Crystal  Symmetry  System  Method  Remark  Result
SrCaRu2O6  I-42m, #121  -2% [100] uniaxial strain  r2SCAN meta-GGA  -  density of states within about 0.2 eV of the Fermi level 0.856 states/eV per atom; energy relative to the unstrained cell 2.439 meV/atom; uniaxial stress, positive in tension -2.879 GPa
SbB3N4  Pmm2, #25  fixed AlB3N4 cell  GFN1-xTB (tight binding)  doubtful: it relaxed to a cell whose proportions differ from the given one's by over 8%  density of states within about 0.2 eV of the Fermi level 0.459 states/eV per atom
Ni4AuAgSn4  Pm, #6  -  vdW-DF-cx  -  density of states within about 0.2 eV of the Fermi level 0.356 states/eV per atom
Ge2InSbTe5  P3m1  +1.6% uniaxial strain along [1-100], other dimensions held  r2SCAN+rVV10  -  density of states within about 0.2 eV of the Fermi level 0.269 states/eV per atom; energy relative to the unstrained cell 1.574 meV/atom; uniaxial stress, positive in tension 1.086 GPa